DFT results

Formula  Space group  Case  Method  Remark  Result
RuNi2Cu2Al5  P4mm  -  DFT (LDA)  -  density of states within about 0.2 eV of the Fermi energy 0.281 states/eV per atom
MgCdSSe  R3m  +1.5% uniaxial strain along [0001]  DFT-HSE06  -  calculated smallest direct gap 2.124 eV; total energy per atom referenced to zero strain 1.256 meV/atom; uniaxial stress σ (positive in tension) 1.051 GPa
intermetallic MnFe8Ni3  Pmmm  on the lattice of MnFe8Pd3  DFT (LDA)  -  density of states within about 0.4 eV of the Fermi energy 1.190 states/eV per atom; degree of spin polarisation around EF -39.47 %; maximum local spin moment 3.078 Bohr magnetons
La2AsTe  P63/mmc  -  DFT-r2SCAN  without LO-TO splitting  highest optical phonon frequency at Γ 174 cm-1
CdGePSb  I212121  on the lattice of CdGePAs  PBEsol+D3  -  calculated VBM–CBM gap 0.30 eV
GaAlN2  Cm  -1.6% biaxial strain in the (001) plane  DFT (LDA)  -  orientationally averaged effective hole mass (harmonic average) 0.608 m₀
intermetallic ScTiPd  P-62m  on the lattice of ScTiNi  DFT-HSE06  -  density of states within about 0.2 eV of the Fermi energy 0.441 states/eV per atom
Y2Se3  P-3m1  -  GW (G0W0 from PBEsol)  -  calculated VBM–CBM gap 1.97 eV
Sr2Mo2CP2  C2/m  -  DFT (LDA)  -  density of states within about 0.2 eV of the Fermi energy 0.681 states/eV per atom
intermetallic Zn7Sn  Fm-3m  -  OFR2  -  density of states within about 0.2 eV of the Fermi energy 0.298 states/eV per atom
Ir4Rh4Zn4MgAl3  P-42m  -  DFT-HSE06  -  enthalpy of formation -0.78 eV atom⁻¹
Y6In2O  Fm-3m  -  DFT (LDA)  -  density of states within about 0.2 eV of the Fermi energy 0.882 states/eV per atom